Computed values

| crystal | space group | system | experiment | method | result |
|---|---|---|---|---|---|
| rocksalt sodium bromide (110) | - | 10.6 Å thick layer | - | PBE+D4 | E_vac − E_VBM 5.88 eV |
| rocksalt sodium fluoride | Fm-3m, cubic | - | band gap = 11.5 eV | r²SCAN | calculated largest energy gap near the Fermi level 7.196 eV; calculated E_gap (HOMO-LUMO) 7.196 eV |